First-principles data

Task: estimate the DFT-r2SCAN result for SrCaTiO$_4$ (space group #63).
Answer: net moment 0.00 μB per atom